Calculated properties

| Crystal | Case | Method | Remark | Result |
|---|---|---|---|---|
| amorphous indium gallium zinc oxide with an atomic ratio of In:Ga:Zn = 10:1:1 | In atom (bonded to 6 O at 2.16 to 2.28 Å), defect-free, melt-quenched sample 7 | r2SCAN | such values missed their lab check, which had only other elements; a learned potential made the glass | QCC C_Q for In-115 -131 MHz; electric-field-gradient (EFG) asymmetry η 0.85 |
| amorphous indium gallium zinc oxide with an atomic ratio of In:Ga:Zn = 2:1:2 | In atom (bonded to 6 O; 3.68 Å from the defect) at an O vacancy holding one H (charge +1; as H on metal; the missing O was bonded to 2 In and 1 Ga; nearest metals In at 2.0 Å, Ga at 2.0 Å, In at 2.1 Å, Ga at 3.2 Å and Zn at 3.6 Å) | HSE06 on r²SCAN geometries | such values missed their lab check, which had only other elements; a learned potential made the glass; includes a lasting rearrangement of the glass | QCC C_Q for In-115 -317 MHz |
| amorphous oxide of In and Zn in the atomic ratio 5:1 | In atom (bonded to 5 O; 3.90 Å from the defect) at interstitial H (charge +1; as a hydroxyl; nearest metals In at 2.5 Å, In at 2.6 Å, In at 2.7 Å, In at 2.8 Å and In at 3.2 Å) | r2SCAN | such values missed their lab check, which had only other elements; a learned potential made the glass | QCC C_Q for In-115 -175 MHz; electric-field-gradient (EFG) asymmetry η 0.17 |
| amorphous oxide of In and Ga in the atomic ratio 1:2 | In atom (with a share of the trapped electrons; neighbours O at 2.09, 2.22, 2.28 and 2.32 Å; nearest metal In at 2.69 Å; 5.01 Å from the defect) at interstitial H (charge -1; as a hydroxyl; nearest metals Ga at 2.4 Å, Ga at 2.6 Å, In at 2.7 Å, Ga at 2.9 Å and In at 2.9 Å) | HSE06 on r²SCAN geometries | such values missed their lab check, which had only other elements; a learned potential made the glass; metals trap two of the electrons, and in HSE06 such forms are almost never as stable as charge +1; includes a lasting rearrangement of the glass | QCC C_Q for In-115 -383 MHz; electric-field-gradient (EFG) asymmetry η 0.43 |
| amorphous indium gallium zinc oxide with an atomic ratio of In:Ga:Zn = 3:2:1 | In atom (neighbours O at 2.08, 2.12, 2.12, 2.23 and 2.31 Å; nearest metal Ga at 3.03 Å; 2.24 Å from the defect) at an O vacancy (charge +2; the missing O was bonded to 1 In, 1 Ga and 1 Zn; nearest metals In at 2.2 Å, Ga at 2.5 Å, Zn at 2.7 Å, Zn at 2.7 Å and In at 3.5 Å) | LAK on r²SCAN geometries | such values missed their lab check, which had only other elements; a learned potential made the glass | QCC C_Q for In-115 -246 MHz; electric-field-gradient (EFG) asymmetry η 0.40 |
| amorphous oxide of In and Ga in the atomic ratio 3:1 | In atom (bonded to 5 O and 1 H; to 6 O without the defect; 2.36 Å from the defect) (the higher in coupling of 2 such) at an O vacancy holding two H (charge +2; as one H on metal and a hydroxyl; the missing O was bonded to 2 In and 2 Ga; nearest metals Ga at 1.8 Å, In at 2.4 Å, Ga at 2.4 Å, In at 2.4 Å and Ga at 3.4 Å) | r2SCAN | such values missed their lab check, which had only other elements; a learned potential made the glass | QCC C_Q for In-115 -240 MHz; electric-field-gradient (EFG) asymmetry η 0.80 |
| amorphous oxide of In and Zn in the atomic ratio 2:1 | In atom (bonded to 5 O; to 6 O without the defect; 3.93 Å from the defect) at an O vacancy (charge +2; the missing O was bonded to 4 In and 1 Zn; nearest metals In at 2.3 Å, In at 2.3 Å, Zn at 2.4 Å, In at 2.4 Å and In at 2.5 Å) | r2SCAN | such values missed their lab check, which had only other elements; a learned potential made the glass | QCC C_Q for In-115 -153 MHz; electric-field-gradient (EFG) asymmetry η 0.73 |
| InGaZnO₄ with an amorphous structure | In atom (bonded to 6 O; to 5 O without the defect; 3.77 Å from the defect) at an O vacancy with one H 4.2 Å away (charge -1; as H on metal; the missing O was bonded to 2 In, 1 Ga and 1 Zn; the metals nearest to the vacant site are In at 1.6 Å, In at 2.0 Å, Zn at 2.2 Å, Ga at 3.3 Å and Ga at 3.4 Å) | LAK on r²SCAN geometries | such values missed their lab check, which had only other elements; a learned potential made the glass; metals trap two of the electrons, and in HSE06 such forms are almost never as stable as charge +1 | QCC C_Q for In-115 272 MHz |
| amorphous indium gallium zinc oxide with an atomic ratio of In:Ga:Zn = 1:1:4 | In atom (bonded to 5 O; 2.71 Å from the defect) at interstitial H (charge +1; as a hydroxyl; nearest metals Zn at 2.4 Å, Zn at 2.4 Å, Zn at 2.5 Å, Zn at 2.7 Å and In at 2.7 Å) | LAK on r²SCAN geometries | such values missed their lab check, which had only other elements; a learned potential made the glass | QCC C_Q for In-115 -246 MHz |
| amorphous oxide of In and Zn in the atomic ratio 1:2 | In atom (with a share of the trapped electrons; neighbours O at 2.11, 2.21 and 2.22 Å; nearest metal Zn at 2.61 Å; 2.76 Å from the defect) at interstitial H (charge -1; as a hydroxyl; nearest metals In at 2.5 Å, In at 2.6 Å, In at 2.8 Å, In at 2.9 Å and In at 3.3 Å) | HSE06 on r²SCAN geometries | such values missed their lab check, which had only other elements; a learned potential made the glass; metals trap two of the electrons, and in HSE06 such forms are almost never as stable as charge +1; includes a lasting rearrangement of the glass | QCC C_Q for In-115 -451 MHz; electric-field-gradient (EFG) asymmetry η 0.37 |
| amorphous In-Ga oxide (In:Ga = 1:1) | In atom (bonded to 6 O at 2.01 to 2.56 Å), defect-free, quenched sample 7 | HSE06 on r²SCAN geometries | such values missed their lab check, which had only other elements; a learned potential made the glass | QCC C_Q for In-115 -529 MHz |
| amorphous oxide of In and Ga in the atomic ratio 2:1 | In atom (with a share of the trapped electrons; neighbours O at 2.12, 2.25, 2.27 and 2.29 Å; nearest metal Ga at 2.75 Å; 1.97 Å from the defect) at an O vacancy holding one H (charge -1; as H on metal; the missing O was bonded to 2 In and 1 Ga; nearest metals Ga at 1.5 Å, In at 2.0 Å, In at 2.6 Å, In at 3.2 Å and Ga at 3.2 Å) | r2SCAN | such values missed their lab check, which had only other elements; a learned potential made the glass; it may ionize in a larger cell; metals trap two of the electrons, and in HSE06 such forms are almost never as stable as charge +1 | QCC C_Q for In-115 -117 MHz; electric-field-gradient (EFG) asymmetry η 0.40 |
| amorphous indium gallium zinc oxide with an atomic ratio of In:Ga:Zn = 4:1:1 | In atom (bonded to 6 O at 2.10 to 2.41 Å), defect-free, melt-quenched sample 6 | HSE06 on r²SCAN geometries | such values missed their lab check, which had only other elements; a learned potential made the glass | QCC C_Q for In-115 209 MHz |
| In₂O₃ with an amorphous structure | In atom (bonded to 5 O; 2.92 Å from the defect) at an O vacancy with one H 3.8 Å away (charge -1; as H on metal; the missing O was bonded to 3 In; the metals nearest to the vacant site are In at 1.8 Å, In at 1.9 Å, In at 2.2 Å, In at 3.5 Å and In at 3.5 Å) | HSE06 on r²SCAN geometries | such values missed their lab check, which had only other elements; a learned potential made the glass; it may ionize in a larger cell; metals trap two of the electrons, and in HSE06 such forms are almost never as stable as charge +1 | QCC C_Q for In-115 -257 MHz |
| amorphous indium gallium zinc oxide with an atomic ratio of In:Ga:Zn = 3:1:1 | In atom (bonded to 6 O; 3.75 Å from the defect) at an O vacancy with one H 2.2 Å away (charge -1; as H on metal; the missing O was bonded to 4 In; the metals nearest to the vacant site are In at 1.8 Å, In at 2.0 Å, In at 2.4 Å, In at 2.6 Å and In at 3.7 Å) | HSE06 on r²SCAN geometries | such values missed their lab check, which had only other elements; a learned potential made the glass; it may ionize in a larger cell; metals trap two of the electrons, and in HSE06 such forms are almost never as stable as charge +1 | QCC C_Q for In-115 245 MHz |
| amorphous In-Ga-Zn oxide (In:Ga:Zn = 2:3:1) | In atom (bonded to 5 O at 2.09 to 2.17 Å), defect-free, quenched sample 8 | HSE06 on r²SCAN geometries | such values missed their lab check, which had only other elements; a learned potential made the glass | QCC C_Q for In-115 129 MHz |
| amorphous oxide of In and Ga in the atomic ratio 1:5 | In atom (bonded to 5 O; to 6 O without the defect; 3.42 Å from the defect) at an O vacancy (charge 0; the missing O was bonded to 1 In and 2 Ga; nearest metals In at 1.4 Å, Ga at 1.5 Å, Ga at 2.5 Å, In at 3.4 Å and Ga at 3.6 Å) | r2SCAN | such values missed their lab check, which had only other elements; a learned potential made the glass | QCC C_Q for In-115 182 MHz; electric-field-gradient (EFG) asymmetry η 0.72 |
| amorphous indium gallium zinc oxide with an atomic ratio of In:Ga:Zn = 2:1:1 | In atom (bonded to 5 O; 3.33 Å from the defect) at an O vacancy (charge +2; the missing O was bonded to 1 In and 2 Ga; nearest metals Ga at 1.7 Å, Ga at 2.2 Å, In at 2.3 Å, Zn at 3.1 Å and In at 3.3 Å) | r2SCAN | such values missed their lab check, which had only other elements; a learned potential made the glass; includes a lasting rearrangement of the glass | QCC C_Q for In-115 108 MHz; electric-field-gradient (EFG) asymmetry η 0.85 |
| amorphous indium gallium zinc oxide with an atomic ratio of In:Ga:Zn = 5:1:6 | In atom (bonded to 5 O at 2.07 to 2.23 Å), defect-free, melt-quenched sample 6 | r2SCAN | such values missed their lab check, which had only other elements; a learned potential made the glass; the sign means little, as η is near 1 | QCC C_Q for In-115 281 MHz; electric-field-gradient (EFG) asymmetry η 0.96 |
| amorphous indium gallium zinc oxide with an atomic ratio of In:Ga:Zn = 5:1:3 | In atom (bonded to 5 O; 3.38 Å from the defect) at interstitial H (charge -1; as H on metal; nearest metals Zn at 1.7 Å, In at 1.9 Å, In at 2.7 Å, In at 3.3 Å and Ga at 3.3 Å) | HSE06 on r²SCAN geometries | such values missed their lab check, which had only other elements; a learned potential made the glass; usually not the lowest form at this charge | QCC C_Q for In-115 -273 MHz |
| amorphous indium gallium zinc oxide with an atomic ratio of In:Ga:Zn = 1:3:6 | In atom (bonded to 5 O at 2.11 to 2.21 Å), defect-free, melt-quenched sample 8 | r2SCAN | such values missed their lab check, which had only other elements; a learned potential made the glass | QCC C_Q for In-115 219 MHz; electric-field-gradient (EFG) asymmetry η 0.69 |
| amorphous indium gallium zinc oxide with an atomic ratio of In:Ga:Zn = 1:4:1 | In atom (bonded to 5 O; 3.39 Å from the defect) at an O vacancy holding two H (charge 0; as two H on metals; the missing O was bonded to 1 In, 1 Ga and 1 Zn; nearest metals Zn at 2.1 Å, Ga at 2.2 Å, In at 2.6 Å, Ga at 2.8 Å and Zn at 3.1 Å) | r2SCAN | such values missed their lab check, which had only other elements; a learned potential made the glass | QCC C_Q for In-115 316 MHz; electric-field-gradient (EFG) asymmetry η 0.70 |
| amorphous oxide of In and Zn in the atomic ratio 1:1 | In atom (bonded to 5 O; 3.68 Å from the defect) at an O vacancy holding two H (charge 0; as two H on metals; the missing O was bonded to 2 In and 2 Zn; nearest metals Zn at 2.0 Å, In at 2.1 Å, Zn at 2.5 Å, In at 2.7 Å and In at 3.4 Å) | r2SCAN | such values missed their lab check, which had only other elements; a learned potential made the glass; the structure isn't a minimum in HSE06 | QCC C_Q for In-115 127 MHz; electric-field-gradient (EFG) asymmetry η 0.59 |
| amorphous indium gallium zinc oxide with an atomic ratio of In:Ga:Zn = 4:2:3 | In atom (neighbours O at 2.05, 2.06, 2.07, 2.09 and 2.52 Å; nearest metal Zn at 3.18 Å; 2.58 Å from the defect) at interstitial H (charge +1; as a hydroxyl; nearest metals In at 2.6 Å, In at 2.7 Å, In at 2.8 Å, In at 2.9 Å and Ga at 3.1 Å) | LAK on r²SCAN geometries | such values missed their lab check, which had only other elements; a learned potential made the glass | QCC C_Q for In-115 160 MHz; electric-field-gradient (EFG) asymmetry η 0.25 |
| amorphous indium gallium zinc oxide with an atomic ratio of In:Ga:Zn = 3:1:2 | In atom (bonded to 6 O; 2.79 Å from the defect) at an O vacancy with one H 3.3 Å away (charge -1; as H on metal; the missing O was bonded to 3 In and 1 Zn; the metals nearest to the vacant site are In at 1.7 Å, In at 2.1 Å, In at 2.5 Å, In at 2.7 Å and Zn at 3.7 Å) | LAK on r²SCAN geometries | such values missed their lab check, which had only other elements; a learned potential made the glass; it may ionize in a larger cell; metals trap two of the electrons, and in HSE06 such forms are almost never as stable as charge +1 | QCC C_Q for In-115 -174 MHz |